Calculated properties

Rb2PuI4Cl2 (P-1, #2) / r2SCAN+rVV10 shifted to the HSE06 gap / static refractive index n(0): 2.03 / clamped-ion dielectric permittivity ε(∞): 4.14 / optical constant n at 589 nm: 2.16 / long-wavelength Δn: 0.206 / birefringence Δn at 589 nm: 0.483 / threshold energy for direct absorption of 1 per micrometer: 1.74 eV
PbIn2UBr8 (P-1, #2) / r2SCAN+U / per-atom electron population of the occupied Pb(6s) states: 2.0 / normalized first moment of the occupied Pb 6s projected density of states about the VBM: -7.20 eV / per-atom electron population of the occupied Pb(6p) states: 1.3 / per-atom electron population of the occupied In(5s) states: 1.9 / normalized first moment of the occupied In 5s projected density of states about the VBM: -2.20 eV / per-atom electron population of the occupied In(5p) states: 0.8
MgNi6Zn5 (Immm, #71) / r²SCAN / heat of formation: -0.2 eV atom⁻¹
CsCeS2 (P63/mmc, #194) / r2SCAN+rVV10 / average electron effective mass: 0.84 m₀
RbSrHgBi (F-43m) / r2SCAN shifted to the HSE06 gap+SOC / α_dir(589 nm): 71 per μm / photovoltaic efficiency limit of a 0.5 μm film from direct optical transitions: 22.0 %
Sc5ZrPd4 (P4/mmm) / r²SCAN / calculated bandgap: 0.0 eV
XeNO3F (P21/c) / r2SCAN+rVV10 / V_zz at the Xe nucleus: 228 ×10²¹ V/m² / η_Q(Xe): 0.02 / modulus of the xenon nuclear quadrupole coupling e²Qq/h: 628 MHz / highest-frequency Xe NQR line: 314 MHz / V_zz at the N nucleus: 1.78 ×10²¹ V/m² / η_Q(N): 0.08
Ca10(PO4)6Te (P-3, #147) / r²SCAN / per-atom electron population of the occupied P(3p) states: 1.0 / normalized first moment of the occupied P 3p projected density of states about the VBM: -6.33 eV / per-atom electron population of the occupied O(2p) states: 5.2 / normalized first moment of the occupied O 2p projected density of states about the VBM: -4.02 eV / per-atom electron population of the occupied Te(5s) states: 1.8 / normalized first moment of the occupied Te 5s projected density of states about the VBM: -9.09 eV